Calculated properties

compound  case  functional  remark  result
gaseous SnH2F2  name: difluorodihydridotin  G0W0@ωB97X-D3(BJ)//ωB97X-D3(BJ)  not checked against measurements  vertical ionization energy from occupied level 8 (counted from the HOMO, degenerate levels as one) 35.5 eV
gaseous AlCl3(PH3)  name: trichloro(phosphine)aluminium  G0W0@ωB97X-D3(BJ)//ωB97X-D3(BJ)  not checked against measurements  vertical ionization energy from occupied level 8 (counted from the HOMO, degenerate levels as one) 23.1 eV; vertical ionization energy from occupied level 9 (counted from the HOMO, degenerate levels as one) 24.5 eV; vertical ionization energy from occupied level 10 (counted from the HOMO, degenerate levels as one) 24.9 eV